Calculated properties

We ran evGW0@PBEsol on AsF3 in Ama2 and found that its optical absorption threshold at 10 per micron is 9.552 eV and its extinction coefficient k at 589 nm is 0.000.

We ran DD-r2SCANH on GaCdSiN₃ in Cc, monoclinic (fixed ZnGaSiN₃ cell) and found that its optical absorption threshold at 10 per micron is 5.426 eV, its spectral reflectance at 589 nm is 12.98 %, its index of refraction at 589 nm is 2.127, its extinction coefficient k at 589 nm is 0.000, its index of refraction at 193 nm is 2.662 and its extinction coefficient k at 193 nm is 0.354.

When ZnMg₃CsPAs₂ in Pmm2, orthorhombic (-0.5% biaxial strain parallel to (010)) is calculated with GGA-PBEsol, the optical absorption threshold at 10 per micron is 2.255 eV, the spectral reflectance at 589 nm is 33.41 %, the index of refraction at 589 nm is 3.703, the extinction coefficient k at 589 nm is 0.356, the index of refraction at 193 nm is 0.982 and the extinction coefficient k at 193 nm is 1.944.

When Pb4SSe2Te in F222 is calculated with HSE06, the optical absorption threshold at 10 per micron is 1.808 eV, the spectral reflectance at 589 nm is 51.97 %, the index of refraction at 589 nm is 5.827, the index of refraction at 193 nm is 0.802 and the extinction coefficient k at 193 nm is 1.424.

We ran PBE0-1/3 on orthorhombic GeS in Pnma and found that its optical absorption threshold at 10 per micron is 3.784 eV, its spectral reflectance at 589 nm is 25.72 %, its index of refraction at 589 nm is 3.058, its index of refraction at 193 nm is 3.295 and its extinction coefficient k at 193 nm is 2.768. As measured, it has a refractive index of 3.5 (single crystal, 298 K, zero-frequency limit, electronic part only).

We ran r²SCAN on CuAgPb₂S₂F₂ in P4̄m2, tetragonal and found that its optical absorption threshold at 10 per micron is 1.954 eV, its spectral reflectance at 589 nm is 32.64 %, its index of refraction at 589 nm is 3.373, its extinction coefficient k at 589 nm is 0.952, its index of refraction at 193 nm is 2.133 and its extinction coefficient k at 193 nm is 1.790.

When TiHfSr₂O₆ in P4/mmm, tetragonal (10 GPa) is calculated with B1WC, the optical absorption threshold at 10 per micron is 4.618 eV, the spectral reflectance at 589 nm is 13.02 %, the index of refraction at 589 nm is 2.129, the extinction coefficient k at 589 nm is 0.000, the index of refraction at 193 nm is 1.920 and the extinction coefficient k at 193 nm is 0.653.

We ran TASK on MgTe in P42/mnm (+1% uniaxial strain along [100]) and found that its optical absorption threshold at 10 per micron is 5.333 eV, its spectral reflectance at 589 nm is 11.40 %, its index of refraction at 589 nm is 2.020, its extinction coefficient k at 589 nm is 0.000, its index of refraction at 193 nm is 2.862 and its extinction coefficient k at 193 nm is 1.852.

When PF₃ in Ama2, orthorhombic is calculated with r2SCAN+D3(BJ), the optical absorption threshold at 10 per micron is 6.436 eV, the spectral reflectance at 589 nm is 3.593 %, the index of refraction at 589 nm is 1.468, the extinction coefficient k at 589 nm is 0.000, the index of refraction at 193 nm is 2.188 and the extinction coefficient k at 193 nm is 0.121.

We ran r²SCAN on LuSiNO₂ in Imma, orthorhombic (fixed LuTiNO₂ cell) and found that its optical absorption threshold at 10 per micron is 3.870 eV, its spectral reflectance at 589 nm is 17.25 %, its index of refraction at 589 nm is 2.420, its extinction coefficient k at 589 nm is 0.013, its index of refraction at 193 nm is 2.683 and its extinction coefficient k at 193 nm is 1.133.

When La2FeRhO6 in R-3 is calculated with SOGGA, the optical absorption threshold at 10 per micron is 0.776 eV, the spectral reflectance at 589 nm is 31.71 %, the index of refraction at 589 nm is 3.514, the extinction coefficient k at 589 nm is 0.456, the index of refraction at 193 nm is 2.282 and the extinction coefficient k at 193 nm is 1.411.

We ran HSE06 on SnHgSeTe in P6₃mc, hexagonal and found that its optical absorption threshold at 10 per micron is 1.672 eV, its spectral reflectance at 589 nm is 36.32 %, its index of refraction at 589 nm is 3.700, its extinction coefficient k at 589 nm is 1.072, its index of refraction at 193 nm is 1.308 and its extinction coefficient k at 193 nm is 2.074.

When wolframite NbInO₄ (uniaxial [010] strain of +1.5%) is calculated with LAK, the optical absorption threshold at 10 per micron is 4.079 eV, the spectral reflectance at 589 nm is 15.70 %, the index of refraction at 589 nm is 2.313, the extinction coefficient k at 589 nm is 0.000, the index of refraction at 193 nm is 1.870 and the extinction coefficient k at 193 nm is 1.158.

We ran GGA-PBEsol on Ta₂O₅ in C2/m, monoclinic (shear strain of +3% between the [001] and [010] directions) and found that its optical absorption threshold at 10 per micron is 3.746 eV, its spectral reflectance at 589 nm is 12.99 %, its index of refraction at 589 nm is 2.127, its extinction coefficient k at 589 nm is 0.000, its index of refraction at 193 nm is 1.920 and its extinction coefficient k at 193 nm is 1.259. In the lab, unstrained Ta2O5 (phase not stated) shows a refractive index of 2.24 (single crystal, at 514.5 nm).

When Ga₃Cd₃Si₂SbO₁₄ in P321, trigonal is calculated with r2SCAN0, the optical absorption threshold at 10 per micron is 6.138 eV, the spectral reflectance at 589 nm is 7.211 %, the index of refraction at 589 nm is 1.734, the extinction coefficient k at 589 nm is 0.000, the index of refraction at 193 nm is 2.005 and the extinction coefficient k at 193 nm is 0.199.

When ZnBa₃Se₄ in R3̄c, rhombohedral (+1.6% [0001] uniaxial strain, lateral dimensions fixed) is calculated with HSE06, the optical absorption threshold at 10 per micron is 3.551 eV, the spectral reflectance at 589 nm is 16.32 %, the index of refraction at 589 nm is 2.356, the extinction coefficient k at 589 nm is 0.000, the index of refraction at 193 nm is 2.335 and the extinction coefficient k at 193 nm is 1.856.